DFT results

Calculations on orthorhombic GdSeAt (space group Pmmn, orthorhombic) with r²SCAN+rVV10 yield a formation enthalpy of -1.78 eV per atom.

Calculations on orthorhombic TaC₂H₆SeCl₅ (space group Cmc2₁, orthorhombic) with r²SCAN+rVV10 yield an occupation n_5d per Ta atom of 3.3, an occupation n_2p per C atom of 3.4, a carbon 2p band centre (filled states only, valence band top at zero) of -4.18 eV, an occupation n_1s per H atom of 0.7, a hydrogen 1s band centre (filled states only, valence band top at zero) of -5.66 eV and an occupation n_4p per Se atom of 3.9.

With r²SCAN+rVV10, we obtain for tetragonal LaZrSb (space group I4/mmm, tetragonal) a theoretical electronic band gap Eg with SOC included of 0.00 eV.

With r2SCAN meta-GGA, we obtain for tetragonal Y₅Pd₂Ag (space group I4/mcm, tetragonal) a worst-axis ρ0λ of 30.8 ×10⁻¹⁶ Ω m² and a spin polarization of the current of 2 %.